Calculated properties

Calculations on Ir on Al's site in Ni2Al3 (P-3m1) (the lowest of the inequivalent sites, rich limits set by the pure elements or spontaneous vacancies, ignoring other compounds) with RPBE on r2SCAN geometries (remark: not checked against measurements) yield a solution energy of Ir under Ni-rich conditions, relative to bulk Ir of 0.19 eV and a solution energy of Ir under Al-rich conditions, relative to bulk Ir of 1.18 eV.
With RPBE on r2SCAN geometries, we obtain for Au incorporated on the Al sublattice (Au(Al)) in cubic ScAl (Pm-3m) (remark: not checked against measurements) a solution energy of Au relative to bulk Au and bulk Al of -0.48 eV.